{"formula": "K2CdZn2O4", "sg": "#12", "xc": "r²SCAN shifted to the HSE06 gap", "refractive index n for 589 nm light polarised normal to (001)": 1.88, "na(589 nm)": 1.95, "refractive index along the b axis at 589 nm": 1.97}
{"formula": "HgZn(SeCN)4", "sg": "#82", "xc": "r²SCAN shifted to the HSE06 gap", "refractive index for 589 nm light polarised normal to the c axis": 2.16, "refractive index along the c axis at 589 nm": 2.00}